Calculated properties

Within DFT (r2SCAN), Si at the Σ5 (001) twist grain boundary in fcc Cu (substituting for Cu 1.1 Å from the boundary plane, one solute atom per 0.64 nm²) (remark: this method missed its lab check) is found to have a segregation energy ΔE_seg from a bulk Cu substitutional site (negative if bound) of -0.14 eV.